DFT (r2SCAN) run on Lu3Au on a HfO2 substrate (remark: a learned potential made the glass; this method failed a lab check: effective work function on HfO₂) finished: eWF = 3.32 eV
DFT (r2SCAN) run on AlIn on an Al2O3 substrate (remark: a learned potential made the glass; this method failed a lab check: effective work function on HfO₂) finished: eWF = 3.89 eV
DFT (r2SCAN) run on La3Ti on amorphous Al2O3 (remark: a learned potential made the glass; this method failed a lab check: effective work function on HfO₂) finished: eWF = 3.41 eV
DFT (r2SCAN) run on Ni3Cu on an Al2O3 substrate (remark: a learned potential made the glass; this method failed a lab check: effective work function on HfO₂) finished: eWF = 4.41 eV
DFT (r2SCAN) run on SbSc on a HfO2 substrate (remark: a learned potential made the glass; this method failed a lab check: effective work function on HfO₂) finished: eWF = 3.31 eV
DFT (r2SCAN) run on Au3Nb on a SiO2 substrate (remark: a learned potential made the glass) finished: eWF = 4.48 eV, work function Φ of the detached electrode = 4.78 eV, ideal work of separation with unrelaxed surfaces = 0.127 J/m²
DFT (r2SCAN) run on Zr3Al on an Al2O3 substrate (remark: a learned potential made the glass; this method failed a lab check: effective work function on HfO₂) finished: eWF = 3.62 eV
DFT (r2SCAN) run on Ti3Ru on amorphous HfO2 (remark: a learned potential made the glass; this method failed a lab check: effective work function on HfO₂) finished: eWF = 3.61 eV
DFT (r2SCAN) run on IrTl on a HfSiO4 substrate (remark: a learned potential made the glass; this method failed a lab check: effective work function on HfO₂) finished: eWF = 3.98 eV
DFT (r2SCAN) run on Ni3W on an Al2O3 substrate (remark: a learned potential made the glass; this method failed a lab check: effective work function on HfO₂) finished: eWF = 4.39 eV
DFT (r2SCAN) run on CdZr on a HfO2 substrate (remark: a learned potential made the glass; this method failed a lab check: effective work function on HfO₂) finished: eWF = 3.57 eV
DFT (r2SCAN) run on Ga3Y on amorphous ZrO2 (remark: a learned potential made the glass; this method failed a lab check: effective work function on HfO₂) finished: eWF = 3.71 eV
DFT (r2SCAN) run on Rh3Sr on a HfO2 substrate (remark: a learned potential made the glass; this method failed a lab check: effective work function on HfO₂) finished: eWF = 3.62 eV
DFT (r2SCAN) run on Ta3Ni on a ZrO2 substrate (remark: a learned potential made the glass; this method failed a lab check: effective work function on HfO₂) finished: eWF = 3.91 eV
DFT (r2SCAN) run on Al3Au on amorphous HfO2 (remark: a learned potential made the glass; this method failed a lab check: effective work function on HfO₂) finished: eWF = 3.37 eV
DFT (r2SCAN) run on Nb3W on amorphous SiO2 (remark: a learned potential made the glass) finished: eWF = 3.92 eV, work function Φ of the detached electrode = 3.81 eV, ideal work of separation with unrelaxed surfaces = 2.42 J/m²
DFT (r2SCAN) run on Cu3V on amorphous ZrO2 (remark: a learned potential made the glass; this method failed a lab check: effective work function on HfO₂) finished: eWF = 4.03 eV
DFT (r2SCAN) run on NbTa on a ZrO2 substrate (remark: a learned potential made the glass; this method failed a lab check: effective work function on HfO₂) finished: eWF = 3.84 eV